Calculated properties

formula	symmetry	method	remark	result
Pnma Co₂Si(101)/P6₃/mmc BN(0001) stack	-	r2SCAN+rVV10 with HSE06 band edges	this method failed a lab check: a barrier's change between two metals on one substrate	electron barrier height 2.58 eV; hole barrier height 2.93 eV
Ge/Si0.84375Ge0.15625 on Ge0.96875Sn0.03125(001)	-	HSE06 + spin-orbit coupling	-	conduction band lineup (Si₀.₈₄₃₇₅Ge₀.₁₅₆₂₅ measured from Ge) -0.661 eV; valence band lineup (Ge measured from Si₀.₈₄₃₇₅Ge₀.₁₅₆₂₅) 0.419 eV; calculated bandgap of Ge 0.665 eV; calculated bandgap of Si₀.₈₄₃₇₅Ge₀.₁₅₆₂₅ 0.423 eV
Al₀.₈₇₅Ga₀.₁₂₅P₀.₆₈₇₅Sb₀.₃₁₂₅/AlP₀.₉₃₇₅As₀.₀₆₂₅, strained to AlAs₀.₄₃₇₅P₀.₅₆₂₅ (001)	-	HSE06 + spin-orbit coupling	-	conduction band lineup (AlP0.9375As0.0625 measured from Al0.875Ga0.125P0.6875Sb0.3125) -0.197 eV; valence band lineup (Al0.875Ga0.125P0.6875Sb0.3125 measured from AlP0.9375As0.0625) 1.05 eV; calculated bandgap of Al₀.₈₇₅Ga₀.₁₂₅P₀.₆₈₇₅Sb₀.₃₁₂₅ 1.21 eV; calculated bandgap of AlP0.9375As0.0625 2.06 eV
Fm-3m Au(111) on I-42d ZnSnSb2(110)	-	r2SCAN+rVV10 with HSE06 band edges	this method failed a lab check: a barrier's change between two metals on one substrate	electron barrier height 0.232 eV; hole barrier height 0.130 eV
Fm-3m SrTe(100)/Pn-3m Ag₂O(100)	-	r2SCAN+rVV10 with HSE06 band edges	-	valence band lineup (SrTe measured from Ag₂O) 0.684 eV; conduction band lineup (SrTe measured from Ag₂O) 1.85 eV
P-3m1 Nd₂O₂Se(0001) on a F-43m InP(111)B substrate	-	r2SCAN+rVV10	-	work of separation 0.991 J/m²; minimum interfacial distance 2.01 Å; interface dipole (ID) -0.101 eV
P2₁/m HfS₃(001)/Fm-3m HoN(100)	-	r2SCAN+rVV10 with HSE06 band edges	4f levels left out	valence band lineup (HfS₃ measured from HoN) -1.43 eV; conduction band lineup (HfS₃ measured from HoN) -0.326 eV
Fm-3m Rh(111)/R-3m KLaO₂(0001) stack, coincidence cell 2	-	r2SCAN+rVV10 with HSE06 band edges	this method failed a lab check: a barrier's change between two metals on one substrate	electron barrier height 4.44 eV; hole barrier height 0.689 eV
Ca2SF2	P-3m1	r2SCAN+rVV10	-	formation energy per atom -3.53 eV/atom
R-3m KNdS2(10-14) on F-43m CuBr(110)	-	r2SCAN+rVV10 with HSE06 band edges	4f levels left out	valence band lineup (KNdS₂ measured from CuBr) -0.649 eV; conduction band lineup (KNdS₂ measured from CuBr) 0.236 eV
P-3m1 Ta₂C(10-10)/Pbcn BiVO₄(010) stack	-	r2SCAN+rVV10 with HSE06 band edges	this method failed a lab check: a barrier's change between two metals on one substrate	electron barrier height 0.296 eV; hole barrier height 3.25 eV
Fm-3m Rb₂Se(110) on a F-43m GaAs(110) substrate	-	r2SCAN+rVV10	-	work of separation 0.605 J/m²; minimum interfacial distance 2.45 Å; interface dipole (ID) -2.71 eV
Pnnm CaCl₂(010)/I4/mcm Ba₃SiO₅(112)	-	r2SCAN+rVV10 with HSE06 band edges	-	valence band lineup (CaCl₂ measured from Ba₃SiO₅) -2.89 eV; conduction band lineup (CaCl₂ measured from Ba₃SiO₅) -0.783 eV
Ibam SiS₂(010) on a F-43m GaAs(100) substrate	-	r2SCAN+rVV10	-	work of separation 0.309 J/m²; minimum interfacial distance 3.08 Å; interface dipole (ID) -0.673 eV
Fm-3m Au(111) on a P2/c YTaO₄(010) substrate	-	r2SCAN+rVV10	-	minimum interfacial distance 2.57 Å; interface dipole (ID) 0.475 eV
Pm-3n Mo₃Ga(111) on a P-3m1 TiS₂(0001) substrate	-	r2SCAN+rVV10	this method failed a lab check: work of separation	work of separation 2.56 J/m²